Simulation summary

Task: estimate the DFT (r2SCAN) result for La₂IrAu (Pbcm, #57).
Answer: total magnetic moment per atom 0.00 μ_B/atom